| Formula | Space group | System | Method | Remark | Result | lab value |
|---|---|---|---|---|---|---|
| Cu2O grown in a hydrogen ambient (10^−2 bar, 1100 °C, anion share 1) with Mg at a doping level of 10^15 cm⁻³ and given a post-growth anneal at 775 °C | - | - | VASP (PBEsol) | hydrogen from H2 or its compound with the anion, whichever gives it the lower chemical potential | log₁₀ of the free-hole density nh in cm⁻³ 20.81 | - |
| monoclinic CsBS2 | #15 | - | HSE06 hybrid DFT | - | computed smallest direct band-gap energy Eg,dir 4.33 eV | - |
| Cd5O2(OH)6 | R-3m | (0001) surface | r²SCAN+rVV10 | - | surface energy 0.76 J/m² | - |
| fluorite ceric oxide | - | - | r2SCAN meta-GGA | - | r2SCAN electronic dielectric constant 6.90 | electronic permittivity 5.31 (fluorite) |
| orthorhombic NaTh4Co4 intermetallic | #59 | - | r²SCAN+rVV10 | - | computed energy band gap 0.00 eV | - |
| Si: the Si(001) surface with 2 Sn and 1 H added, structure 6d83c8 | - | - | Our DFT code (PBEsol) | - | net change in energy since the start -0.45 eV | - |
| rhombohedral thallium gadolinium oxide (TlGdO2) | #166 | - | r2SCAN meta-GGA | - | ρ_calc 9.36 g/cm³; formation energy with respect to competing phases 101 meV atom⁻¹; E_coh 5.42 eV per atom | - |
| IrPd2Zn3 | Cmmm | - | r2SCAN meta-GGA | - | volume 13.7 Å³ per atom | - |